Calculations on silicon (Si) in Fd-3m, #227 (biaxial tension, εxx = εyy, σzz = 0, z ⊥ (110)) with r2SCAN meta-GGA yield an E_strain at 12% biaxial strain of 326.8 meV/atom, an E_strain at 14% biaxial strain of 424.5 meV/atom, an E_strain at 16% biaxial strain of 527.7 meV/atom, an E_strain at 18% biaxial strain of 634.1 meV/atom, an E_strain at 20% biaxial strain of 741.5 meV/atom and an E_strain at 22% biaxial strain of 848.1 meV/atom.